* rhombohedral InTlSe₂ (indium thallium selenide) (R3m, #160): AM05 D(E) averaged from about 0.2 eV below to about 0.2 eV above E_F 0.164 states/eV per atom, average Fermi velocity 5.290 10⁵ m/s
* orthorhombic ordered Mn₂Ga₀.₅Al₀.₅ (Cmmm, #65), -2.4% (001) biaxial strain: DFT (PBEsol) (remark: without LO-TO splitting) highest Γ-point phonon frequency 403 cm-1
* cubic Rh₃Al intermetallic (Pm-3m, #221): DFT (PBEsol) electron-phonon coupling strength λ 0.505, electron mean free path (EMFP) at room temperature 3.938 nm
* cubic ScIr₂In intermetallic (Fm-3m, #225): PET-OMAD-S (machine-learned potential) Hill shear modulus 84.02 GPa, Young's modulus (Voigt–Reuss–Hill average) 219.2 GPa, c11 256.8 GPa, c12 151.4 GPa, c44 114.9 GPa, Poisson's ratio (Voigt–Reuss–Hill average) 0.304